Simulation summary

formula & symmetry & case & method & remark & result \\
\hline
S-substituted SiGe (F-43m, 3.12% S occupancy on the Si site, 7.3×10²⁰ cm⁻³) & - & ordered alloy host, periodically repeated neutral impurities of -43m point symmetry, r2SCAN lattice of the dopant-free host, spin-orbit coupling not included & DFT-r2SCAN & not checked against measurements & calculated undoped host band gap 0.774 eV \\
wurtzite aluminum nitride & P6$_{3}$mc & Be atom occupying an Al lattice site complexed with a Zn atom occupying an Al lattice site, charge +1, spin 3/2, about Cs symmetry, nucleus: Be with 3 N at 1.69 to 1.77 Å, part of the defect, 2.56 Å from the atom with the most spin & DFT-HSE06 & a lower, rearranged state exists; a state with opposed spins is lower; the ground state is unsure & net p-electron spin within the atom's projector augmented-wave sphere -0.002 electrons \\
hydrogenated a-Si containing 10 atomic percent hydrogen (represented by H$_{12}$Si$_{108}$) & - & reaction Si-H + CH3OH → Si-OCH3 + H2 of one molecule with one Si-H bond, at one 1.5 Å bond picked as typical, with the attacked Si bonded to H at 1.50, Si at 2.38, Si at 2.39 and Si at 2.41 Å, and the leaving H to 1 Si, in the product & r2SCAN+rVV10 & a learned potential made the glass & distance of the molecule's oxygen atom from the attacked silicon atom 1.69 Å \\
hafnon (hafnium silicate) & - & La atom occupying a Hf lattice site complexed with a P atom occupying a Si lattice site, charge +1, spin 1/2, about C2v symmetry, nucleus: Si with 4 O at 1.61 to 1.62 Å, 4.18 Å from the atom with the most spin, mean of 2 alike & r2SCAN on HSE06 geometries & not a gapped ground state in this method; the isotropic part lacks core polarization & isotropic ²⁹Si hyperfine parameter A$_{iso}$ 5.85 MHz; silicon-29 dipolar hyperfine coupling constant (A∥ − A$_{iso}$)/2 -0.35 MHz \\
prereaction complex for gas-phase formation of Nb(CH$_{3}$S)F$_{4}$ and HF from NbF$_{5}$ and CH$_{3}$SH by protonolysis & - & multiplicity = 1 & r2SCAN-D4//ωB97X-D3(BJ) & not checked against measurements & H − H(separated reactants) at 298 K -69.5 kJ/mol \\
non-crystalline In–Ga–Zn oxide with [In]:[Ga]:[Zn] = 2:3:1 & - & O atom (bonded to 4 In; 2.39 Å from the defect) at interstitial H (charge -1; as H on metal; nearest metals In at 1.9 Å, In at 2.0 Å, Ga at 2.7 Å, In at 3.1 Å and Zn at 3.2 Å) & DFT-r2SCAN & not checked against measurements; a learned potential made the glass; usually not the lowest form at this charge; includes a lasting rearrangement of the glass; without the cell's charged background, about 0.2 eV higher per unit of positive charge; with the core hole its sign may differ & initial-state oxygen 1s core-electron binding energy minus its mean value in the film without defects -0.33 eV; change in the atom's initial-state O 1s binding energy on introducing the defect -0.39 eV \\
thermal ALD of ZrSi2 on Si-terminated ZrSi2(021) (axes c < a < b) from ZrF4, then SiH3N(CH3)2 & - & doses: 10 Pa for 2 s then 100 Pa for 10 s, with 5 s purges & a mean-field microkinetic model on rev-vdW-DF2 (worse than guessing on published processes) & this model missed its lab check; saturation is unsure, as dense layers rebuild the surface; no growth of ZrSi2, with solid C favoured; that may be false, as this functional puts deposition too far uphill & net growth per cycle (GPC) of Si at 300 °C 0.00 atoms/nm²; net growth per cycle (GPC) of Zr at 300 °C 0.00 atoms/nm²; net growth per cycle (GPC) of Si at 400 °C 0.037 atoms/nm²; net growth per cycle (GPC) of Zr at 400 °C 0.018 atoms/nm² \\
dissociation of adsorbed (CH$_{3}$)$_{3}$CNH$_{2}$ into adsorbed CH$_{3}$C(CH$_{2}$)(CH$_{3}$)NH$_{2}$ and H on NH-precovered Mo(110) (10.7 NH per nm²) & - & supercell area of 1.12 nm² & r2SCAN+rVV10//rev-vdW-DF2 & the same calculation in rev-vdW-DF2 missed its lab check on clean surfaces' barriers & energy barrier for the surface reaction from the adsorbed initial state 1.20 eV; saddle-point energy with respect to the gaseous reactant 0.44 eV; ΔΔE_TS (covered − clean, each vs. gas phase) 1.27 eV \\
a free-standing (011) film of 4 cation layers cut from polar orthorhombic (Pca21) HfO2 & - & polar axis c, with 1 × (OH⁻ added on the positive face and H⁺ added on the negative face) per 37 Å² cell & HSE06 on r2SCAN+rVV10 geometries & not checked against measurements; the bare film is only metastable; sensitive to the arrangement of H & IE shift vs. bare film (from bulk E$_{v}$, avg. of both faces) 0.18 eV \\
non-crystalline In–Ga–Zn oxide with [In]:[Ga]:[Zn] = 2:1:2 & - & O atom (neighbours Ga at 1.95 Å (which has 4 O), Ga at 1.99 Å (4 O), Zn at 2.11 Å (5 O), In at 2.33 Å (5 O); 1.64 Å from the defect) at an O vacancy (charge +2; the missing O was bonded to 2 In, 1 Ga and 1 Zn; nearest metals Ga at 1.6 Å, Zn at 1.9 Å, In at 2.5 Å, In at 2.7 Å and In at 3.3 Å) & HSE06 ΔSCF on r2SCAN geometries & not checked against measurements; a learned potential made the glass; includes a lasting rearrangement of the glass; without the cell's charged background, about 0.2 eV higher per unit of positive charge & O 1s core-level shift (CLS) from the mean O binding energy in the pristine film 0.82 eV \\
ruthenium (Ru) & P6$_{3}$/mmc & pair of substitutional titanium (replacing ruthenium) and interstitial boron atoms, 96-site supercell, pair separation 3.57 Å, 2 common host neighbors, B coordinated by 6 Ru & DFT-r2SCAN & - & d$_{min}$(B-Ru) 2.01 Å \\
α-cristobalite SiO$_{2}$(101) surface with 4.9 single silanol groups/nm² & - & reaction Sn-O-H* + Zr(NMe2)4 → Sn-O-Zr(NMe2)3* + HNMe2 (next cycle's ligand exchange; following O-H* + SnCl4 → O-SnCl3* + HCl and then O-SnCl3* + H2O → O-SnCl2(OH)* + HCl and then O-SnCl2(OH)* + H2O → O-SnCl(OH)2* + HCl and then O-SnCl(OH)2* + H2O → O-Sn(OH)3* + HCl; the grafted Sn is bonded to one O and one OH of the surface), cell area 1.63 nm² & HSE06-D3(BJ)//r2SCAN+rVV10 & the starting surface has a lower form & calculated HOMO–LUMO gap of the thin slab before reaction (including surface states) 6.18 eV; highest occupied level of the slab relative to the vacuum level before the reaction -8.82 eV; pre-reaction slab LUMO (vs. vacuum) -2.64 eV; calculated thin-slab E$_{g}$ including surface states after reaction and desorption of any gaseous byproduct 4.64 eV; E$_{HOMO}$ − E$_{vac}$ of the slab after the reaction step with any gaseous product removed -6.04 eV; E$_{LUMO}$ of the reacted slab vs. vacuum (any gas-phase product removed) -1.40 eV \\
monolayer WSe$_{2}$ capped with amorphous Al$_{2}$O$_{3}$ & - & O atom (bonded to 2 Al at 1.68 to 1.72 Å with an angle of 116°; 0.0 Å from the defect's centre; 1.5 Å into the amorphous Al2O3 from the interface) at an O dangling bond (backed by two Al) (charge -1; 1.5 Å into the amorphous Al2O3 from the interface) in a stack & HSE06 on HSE06+D3(BJ) geometries & one small model of the interface & oxygen partial atomic charge (IAO scheme, ground state) -0.96 e \\
elementary step Si$_{3}$H$_{8}$* → SiH$_{3}$SiHSiH$_{3}$* + H* on NiSi(111) (Ni/Si termination, PF$_{3}$ precoverage 2.6 nm⁻²) & - & supercell area of 1.16 nm² & harmonic transition-state theory on r2SCAN+rVV10//rev-vdW-DF2 & the same calculation in rev-vdW-DF2 missed its lab check on clean surfaces' barriers & log10(k$_{rev}$/s⁻¹) at 300 °C, per site at unit coverages -0.6 \\
reaction Sc(N(CH3)2)3* → Sc(CH3NCH2)(N(CH3)2)2* + H* on Sc/Si-terminated ScSi(010) (axes c < a < b) & - & - & optB88-vdW//rev-vdW-DF2 & the same calculation in rev-vdW-DF2 missed its lab check; the barrier may be too low, as DFT didn't follow the whole path & energy barrier for the surface reaction from the adsorbed initial state 0.79 eV; saddle-point energy with respect to the gaseous reactant -3.25 eV \\
first intermediate in the aqueous cleavage of the Ge-Ge bond of Ge(OH)3-GeH3 (a cluster model of germanium) by water (helped by NH3) & - & 3 further explicit waters, etchant at 1 mol/L, associative path; at this point: adduct & B3LYP-D4/C-PCM & - & Ge–Ge distance to the leaving group 2.446 Å \\
arsenic selenide (As$_{2}$Se$_{3}$) & C2/m & B atom occupying a Se lattice site, at the 4i position with 3 As nearest neighbours at 2.64 Å on average & DD-RSH-CAM & - & distance between B and its nearest neighbor Se in the +3 charge state 2.01 Å; displacement of B from the lattice site in charge state +3 2.40 Å; distance between B and its nearest neighbor Se in the +1 charge state 2.04 Å; displacement of B from the lattice site in charge state +1 2.07 Å; distance between B and its nearest neighbor As in the -3 charge state 2.10 Å; displacement of B from the lattice site in charge state -3 0.35 Å \\
amorphous Ga-Zn oxide (Ga:Zn = 1:2) & - & Zn atom (with a share of the trapped electrons; neighbours O at 1.93, 2.04 and 2.05 Å; nearest metal Zn at 2.48 Å; 4.13 Å from the defect) at interstitial H (charge -1; as a hydroxyl; nearest metals Zn at 2.3 Å, Zn at 2.4 Å, Zn at 2.6 Å, Zn at 2.7 Å and Ga at 3.0 Å) & DFT-r2SCAN & such values missed their lab check; a learned potential made the glass; metals trap two of the electrons, and in HSE06 such forms are almost never as stable as charge +1; includes a lasting rearrangement of the glass & ⁶⁷Zn NMR quadrupolar coupling parameter C_Q -16.2 MHz; η (EFG) 0.51 \\
amorphous In-Ga oxide (In:Ga = 2:1) & - & O atom (neighbours Ga at 1.90 Å (which has 4 O), In at 2.06 Å (4 O), In at 2.16 Å (5 O); 2.0 Å from the defect) at an O vacancy holding one H (charge -1; as H on metal; the missing O was bonded to 3 In and 1 Ga; nearest metals In at 1.9 Å, Ga at 2.1 Å, In at 2.1 Å, In at 2.6 Å and In at 3.3 Å) & DFT-r2SCAN & such values missed their lab check; a learned potential made the glass; the structure isn't a minimum in HSE06; it may ionize in a larger cell; metals trap two of the electrons, and in HSE06 such forms are almost never as stable as charge +1; the sign means little, as η is near 1 & C_Q(¹⁷O) -5.02 MHz; η (EFG) 0.90 \\
P-substituted 2H-WSe$_{2}$ (P63/mmc, 1% of Se replaced, N_P = 3.2×10²⁰ cm⁻³) & - & bulk layered material, ordered neutral dopants, lattice constants fixed at pristine r2SCAN+rVV10 values, SOC neglected & r2SCAN on r2SCAN+rVV10 geometries & not checked against measurements & rigid-band E$_{V}$ − E$_{F}$ of the undoped host at the same hole density 0.200 eV; DOS at the Fermi level in the rigid-band approximation (undoped host, same hole density) 2.5e+21 per eV per cm³ \\
β-Si$_{3}$N$_{4}$(0001) slab capped with 6.0 OH/nm² and 6.0 NH/nm² & - & etch step (*N)2Si(OH)2 + H2O(g) → (*N)Si(OH)3 + *NH (H2O breaking the Si-N back bond; once the site has reacted with 1 H2O; the site also has a dative bond to *NH2), cell area 1.50 nm² & transition-state theory on rev-vdW-DF2//r2SCAN+rVV10 & r2SCAN+rVV10 missed its lab check on barriers; a higher saddle may lie on the way; includes the relief of any strain from the step before; the surface is metastable, as it has a lower form & log10 of the reaction rate per free site in s⁻¹ from the gas phase at 1 Torr and 250 °C -3.4; log10 of the reaction rate per free site in s⁻¹ from the gas phase at 1 Torr and 600 °C -1.3; log₁₀[k(25 °C)/s⁻¹] for reaction from the adsorbed complex -7.4; log₁₀[k(250 °C)/s⁻¹] for reaction from the adsorbed complex 1.1; log₁₀[k(600 °C)/s⁻¹] for reaction from the adsorbed complex 5.6 \\
interstitial O in amorphous In-Ga-O with an In/Ga atomic ratio of 1/1 & - & site whose q = 0 relaxed structure is a peroxide, cation distances 1.90 Å (Ga), 2.18 Å (In) and 2.53 Å (In) for one O, 2.13 and 2.43 Å (both In) for the other, n-type limit with E$_{F}$ at the CBM, ½O$_{2}$ reservoir & DD-PBE0 & a learned potential made the glass; not checked against measurements, and a related check on crystals missed; one site in one model & energy required to form the defect in charge state -2 -1.93 eV \\
first intermediate in the aqueous cleavage of the Sn-O bond of SnF$_{3}$-OSn(OH)$_{3}$ (a cluster model of SnO$_{2}$) by H$_{2}$O$_{2}$ (keeping its O-O bond) & - & 3 further explicit waters, etchant at 1 mol/L, a path on which the metal first binds the new group; at this point: with the bond whole and a new group other than water on the metal & ωB97M-V/SMD//B3LYP-D4 & - & Sn-O Wiberg bond order (bond to the leaving group) 0.61; partial charge on the central Sn from IAO population analysis 2.04 e; leaving O atom charge (IAO) -1.05 e \\
rutile titanium dioxide & - & Mn atom occupying a Ti lattice site, net magnetization 4 μB (q = -1), 5 μB (q = -2) & DD-r2SCAN + one-dimensional multiphonon theory with HSE06 coupling & depends on the cell's size; from an extrapolated curve; such values missed their lab check badly, and real capture can be far faster & direct non-radiative multiphonon capture cross-section for electrons at 300 K, defect initially in charge state -1 1.3e-15 cm² \\